Computed values

crystal	symmetry	case	observed	theory	remark	result
NaLiCu2O4	P-1, triclinic	-	-	DFT (LDA)	-	calculated band gap 0.32 eV
Mn2Al5	P4/mbm, tetragonal	(100) face, 4.4 Å film	-	DFT-PBE	-	density of states N(E) averaged over approximately EF ± 0.2 eV 0.722 states/eV per atom; spin polarization around the Fermi energy -14.57 %; maximum local spin moment 2.654 Bohr magnetons
W3MoTe3Se5	Pm	-	-	PBE+D3(BJ)	-	mean Se–neighbor distance (3 nearest neighbors) 2.563 Å
ZrPtSi	F-43m, cubic	(110) face, 8.6 Å film	-	DFT-PBEsol	-	surface energy 2.18 J m⁻²
ScSbTe3	P2/m, monoclinic	freestanding sheet, 2 layers	-	PET-OMAD-S+D3(BJ) (machine-learned potential)	-	cleavage energy 0.66 J m⁻²
Au5Ag	C2/m	-	-	DFT-PBEsol	-	density of states N(E) averaged over approximately EF ± 0.2 eV 0.274 states/eV per atom
YAl2N3	Cmc2_1, orthorhombic	(110) face, 15.0 Å film	-	DFT-PBEsol	-	calculated band gap 2.17 eV
Ti2Si3C5	R3m	-	-	DFT-PBEsol	-	ΔHf -0.12 eV/atom
Al2InGa3Sb6	P31m, trigonal	-	-	DFT-PBEsol	-	ΔHf -0.09 eV/atom
Ag	C2/m	(100) surface, 5.9 Å film	Ag (Fm-3m): work function 4.6 eV ((100) face)	DFT-PBE	-	electron work function 4.13 eV
In3GaN4	P3m1, trigonal	neutral indium vacancy defect (Vac_In) (site 1 of 6), 48-atom cell	-	DFT-PBE	-	calculated ε(lowest unoccupied) − ε(highest occupied) 0.042 eV
titanium diantimonide	I4/mcm, tetragonal	-	-	r²SCAN+SOC	doubtful	density of states N(E) averaged over approximately EF ± 0.2 eV 0.245 states/eV per atom
aluminum antimonide	-	-	shear modulus 33 GPa (polycrystal, 298 K), Young's modulus 79.4 GPa (zincblende, isotropic polycrystal average), C11 87.69 GPa (single crystal, 298 K), C12 44.2 GPa (ZnS type, single crystal, adiabatic), C44 41.55 GPa (sphalerite, 300 K, ultrasonic wave propagation)	DFT-r2SCAN	-	VRH shear modulus G 32.29 GPa; E_VRH 81.25 GPa; C11 86.11 GPa; C12 40.90 GPa; C44 41.01 GPa
HfTi2GeO8	Cmm2	neutral Ti vacancy (site 2 of 2), 24-atom cell	-	DFT-PBEsol	-	mean outward NN displacement Δr around the defect 0.147 Å; maximum displacement of a host atom from its unrelaxed position 0.186 Å
Hf2Ni8As3P	Amm2, orthorhombic	-	-	DFT-r2SCAN	-	average volume per atom 12.7 Å³/atom
Sn4S7O	P1, triclinic	-	-	MACE-MPA-0+D3(BJ) (machine-learned potential)	-	isotropic aggregate VS 1.964 km s⁻¹; elastic Debye temperature θD 241.1 K
HZO	I-4m2, tetragonal	-	-	SevenNet-0 (machine-learned potential)	-	average volume per atom 14.6 Å³/atom
V3CrO4Br4	-	freestanding sheet	-	PBE+rVV10L+U	doubtful	total magnetic moment per atom 0.75 μB/atom
Ca2Ag7	Cmcm, orthorhombic	(001) face, 14.3 Å film	-	DFT-PBE	-	electron work function 3.91 eV
ZrSnSe4	P2/m	-	-	DFT-PBE	-	calculated band gap 0.00 eV
K5Cl3Br2	C2/m, monoclinic	-	-	DFT-r2SCAN	-	separation of the closest pair of atoms 3.150 Å
δ-MoN	P63mc	neutral Mo vacancy (site 2 of 2), 32-atom cell, N-rich	-	PET-MAD-S 1.6 (machine-learned potential)	-	formation energy E_f -0.24 eV
Ga2NAs	R3m	(11-20) surface, 3.6 Å film	-	DFT-PBE	-	surface energy 0.19 J m⁻²
Pt2Al3	P-3m1, trigonal	(10-10) face, 7.3 Å film	-	rSCAN	-	density of states N(E) averaged over approximately EF ± 0.2 eV 0.242 states/eV per atom